Computed values

Calculations on the gas-phase reaction LaCl2I → LaCl2 + I with r2SCAN-D4//PBE0-D3(BJ) (remark: not checked against measurements) yield a bond dissociation enthalpy, ΔH_298 of 373.6 kJ/mol.

Calculations on the gas-phase reaction Ga(thd) → Ga + thd (thd: 2,2,6,6-tetramethyl-3,5-heptanedionato) with PBE0-D3(BJ) (remark: not checked against measurements) yield a bond dissociation enthalpy, ΔH_298 of 420.8 kJ/mol and a reaction entropy change at 298 K, 1 bar of 159 J/(mol K).

Calculations on the gas-phase reaction PtBr3 → PtBr2 + Br with ωB97M(2)//PBE0-D3(BJ) (remark: not checked against measurements; spin-orbit coupling is treated only roughly) yield a bond dissociation enthalpy, ΔH_298 of 154.8 kJ/mol.

With ωB97M-V//PBE0-D3(BJ), we obtain for the gas-phase reaction Ag(hfac)(SMe2) → Ag(hfac) + Me2S (hfac: hexafluoroacetylacetonato) (remark: not checked against measurements) a bond dissociation enthalpy, ΔH_298 of 110.6 kJ/mol, a reaction Gibbs energy, Δ_rG, at T = 298 K and p = 1 bar of 64 kJ/mol, a reaction Gibbs energy, Δ_rG, at T = 500 K and p = 1 bar of 29 kJ/mol and a reaction Gibbs energy, Δ_rG, at T = 700 K and p = 1 bar of -6 kJ/mol.

Calculations on the gas-phase reaction GeCl4(NCMe) → GeCl4 + MeCN (NCMe: acetonitrile) with CCSD(T)//PBE0-D3(BJ) (remark: not checked against measurements; a ligand is only loosely held) yield a bond dissociation enthalpy, ΔH_298 of 7.5 kJ/mol.

Calculations on the gas-phase reaction RuCpI(CO)2 → RuCpI(CO) + CO with CCSD(T)//PBE0-D3(BJ) yield a bond dissociation enthalpy, ΔH_298 of 162.1 kJ/mol.

With ωB97M-V//PBE0-D3(BJ), we obtain for the gas-phase reaction Ba(NEtMe)2 → Ba(NEtMe) + NEtMe (remark: not checked against measurements) a bond dissociation enthalpy, ΔH_298 of 267.9 kJ/mol, a reaction Gibbs energy, Δ_rG, at T = 298 K and p = 1 bar of 214 kJ/mol, a reaction Gibbs energy, Δ_rG, at T = 500 K and p = 1 bar of 174 kJ/mol and a reaction Gibbs energy, Δ_rG, at T = 700 K and p = 1 bar of 136 kJ/mol.

Calculations on the gas-phase reaction AsMe2(CF3) → AsMe2 + CF3 with CCSD(T)//PBE0-D3(BJ) yield a bond dissociation enthalpy, ΔH_298 of 283.6 kJ/mol.

With ωB97M-V//PBE0-D3(BJ), we obtain for the gas-phase reaction IrCl2 → IrCl + Cl (remark: not checked against measurements; spin-orbit coupling is treated only roughly) a bond dissociation enthalpy, ΔH_298 of 392.9 kJ/mol, a reaction Gibbs energy, Δ_rG, at T = 298 K and p = 1 bar of 354 kJ/mol, a reaction Gibbs energy, Δ_rG, at T = 500 K and p = 1 bar of 326 kJ/mol and a reaction Gibbs energy, Δ_rG, at T = 700 K and p = 1 bar of 298 kJ/mol.

With r2SCAN-D4//PBE0-D3(BJ), we obtain for the gas-phase reaction Hf(vinyl)(NMe2)3 → Hf(NMe2)3 + vinyl (remark: not checked against measurements) a bond dissociation enthalpy, ΔH_298 of 345.8 kJ/mol.

Calculations on the gas-phase reaction Ti(GeH3)(NMe2)3 → Ti(NMe2)3 + GeH3 with ωB97M(2)//PBE0-D3(BJ) (remark: not checked against measurements) yield a bond dissociation enthalpy, ΔH_298 of 257.8 kJ/mol.

With CCSD(T)//PBE0-D3(BJ), we obtain for the gas-phase reaction IrBr → Ir + Br (remark: not checked against measurements; spin-orbit coupling is treated only roughly) a bond dissociation enthalpy, ΔH_298 of 275.5 kJ/mol.